compound & symmetry & system & method & remark & result \\
\hline
InN & - & (110) film, about 8 Å thick & GGA-PBE & - & density of states within about 0.2 eV of the Fermi energy 0.234 states/eV per atom \\
gold & - & - & LDA & - & density of states within about 0.2 eV of the Fermi energy 0.280 states/eV per atom; mean Fermi velocity ⟨vF⟩ 13.45 10⁵ m/s \\
MoSi3C4 & P3m1 & (11-20) surface, 7.8 Å film & WC & - & density of states within about 0.2 eV of the Fermi energy 0.270 states/eV per atom \\
MgZrRuIn(110) surface & P4mm & 6.9 Å film & optB88-vdW & - & density of states within about 0.2 eV of the Fermi energy 0.783 states/eV per atom \\
Mo & Im-3m & - & GGA-PBE & - & density of states within about 0.2 eV of the Fermi energy 0.623 states/eV per atom; mean Fermi velocity ⟨vF⟩ 8.036 10⁵ m/s \\
Ta2WRu(110) surface & P4/mmm & 4.5 Å film & WC & - & density of states within about 0.2 eV of the Fermi energy 1.020 states/eV per atom \\
LaNi2Si(11-20) surface & R-3m & 6.0 Å film & r²SCAN & - & density of states within about 0.2 eV of the Fermi energy 0.989 states/eV per atom \\
AuAg(10-10) surface & R-3m & 5.1 Å film & revPBE & - & density of states within about 0.2 eV of the Fermi energy 0.303 states/eV per atom \\
ZrWC2(11-20) surface & P-6m2 & 4.6 Å film & AM05 & - & density of states within about 0.2 eV of the Fermi energy 0.790 states/eV per atom \\
Zr4AuP(101) surface & P4/mcc & 6.2 Å film & GGA-PBE & - & density of states within about 0.2 eV of the Fermi energy 1.144 states/eV per atom \\
L12 VPt3(111) surface & - & 9.0 Å film & LDA & - & density of states within about 0.2 eV of the Fermi energy 1.259 states/eV per atom; DOS spin polarization near EF 54.76 %; largest on-site spin moment 0.981 μ_B \\
Li2Ga & - & (010)-oriented slab, about 9 Å thick, with Cd for the outermost Li & GGA-PBE & doubtful & density of states within about 0.2 eV of the Fermi energy 0.459 states/eV per atom \\